{"compound": "RbAu4In2", "space_group": "I4/mcm", "system": "r2SCAN structure", "method": "HSE06 + Boltzmann transport with a constant mean free path", "remark": "not checked against measurements", "transverse orbital magnetoresistance Δρ/ρ at Bλ = 100 T nm (averaged over three axes) [%]": 9.0, "transverse orbital magnetoresistance Δρ/ρ at Bλ = 1000 T nm (averaged over three axes) [%]": 160, "longitudinal orbital MR (three-axis average, field × mean free path = 100 T nm) [%]": 5.5, "longitudinal orbital MR (three-axis average, field × mean free path = 1000 T nm) [%]": 62}
{"compound": "stage-1 LiC6", "system": "r2SCAN structure", "method": "PBEsol + Boltzmann transport with a constant mean free path", "remark": "not checked against measurements", "transverse orbital magnetoresistance Δρ/ρ at Bλ = 100 T nm (averaged over three axes) [%]": 0.53, "transverse orbital magnetoresistance Δρ/ρ at Bλ = 1000 T nm (averaged over three axes) [%]": 16, "longitudinal orbital MR (three-axis average, field × mean free path = 100 T nm) [%]": 0.12, "longitudinal orbital MR (three-axis average, field × mean free path = 1000 T nm) [%]": 4.9}